Calculated properties

At the rVV10 level, a sheet of ZrTaSnSe6 in Cm (2 layers) shows an energy of cleavage of 0.43 J/m².
According to rVV10, a 2D sheet of InSb₃STe₅ in Cm, no. 8 (2 layers) has an energy of cleavage of 0.44 J/m².
At the rVV10 level, a 2D sheet of WTa₃Se₈ in Cm, no. 8 (2 layers) shows an energy of cleavage of 0.49 J/m².
According to rVV10, a 2D sheet of CeH₂P₂O₆ in P3̄m1, no. 164 (1 layer) has an energy of cleavage of 0.28 J/m².
At the rVV10 level, a 2D sheet of La₂SeF₂Cl₂ in R3̄m, no. 166 (2 layers) shows an energy of cleavage of 0.28 J/m².
According to CHGNet 0.3.0+D3(BJ) (machine-learned potential), a 2D sheet of Ga₂TeS in P3̄m1, no. 164 (2 layers) has an energy of cleavage of 0.42 J/m².
At the HSE06+D3 level, a 2D sheet of TiS₂I₂ in C2/m, no. 12 (3 layers) shows an energy of cleavage of 0.16 J/m².
At the HSE06+D3 level, a 2D sheet of PbMgBr₄ in P2/m, no. 10 (2 layers) shows an energy of cleavage of 0.14 J/m².
According to r2SCAN+D3(BJ), a 2D sheet of In₂SeS in P6₃mc, no. 186 (1 layer) has an energy of cleavage of 0.26 J/m².
According to HSE06+D3, a 2D sheet of AsNbO₄ in P1̄, no. 2 (1 layer) has an energy of cleavage of 0.19 J/m².
According to rVV10, a 2D sheet of Ga₂In₄Te₃Se₃ in Cm, no. 8 (2 layers) has an energy of cleavage of 0.36 J/m².
According to r2SCAN+D3(BJ), a sheet of TiMo2S3Se3 in Cm (1 layer) has an energy of cleavage of 0.46 J/m².
According to rVV10, a 2D sheet of PtTe₂ in P6₃mc, no. 186 (1 layer) has an energy of cleavage of 0.53 J/m².
According to LDA, a 2D sheet of Hf₂PSe₂ in R3̄m, no. 166 (3 layers) has an energy of cleavage of 0.31 J/m².
At the r2SCAN+rVV10 level, a 2D sheet of SnLiBr₃ in Cmc2₁, no. 36 (2 layers) shows an energy of cleavage of 0.18 J/m².
At the rev-vdW-DF2 level, a 2D sheet of VTaSnS₆ in Cm, no. 8 (2 layers) shows an energy of cleavage of 0.38 J/m².
At the r2SCAN+D3(BJ) level, a 2D sheet of Mo₄WS₅Se₅ in Cm, no. 8 (1 layer) shows an energy of cleavage of 0.43 J/m².
According to r2SCAN+D3(BJ), a 2D sheet of MoSeTe in Pnnm, no. 58 (3 layers) has an energy of cleavage of 0.47 J/m².
According to rVV10, a sheet of In7GaSe8 in R3m (2 layers) has an energy of cleavage of 0.35 J/m².
According to PET-MAD-S 1.6+D3(BJ) (machine-learned potential), a 2D sheet of TiZr₂HfS₈ in Pm, no. 6 (2 layers) has an energy of cleavage of 0.39 J/m².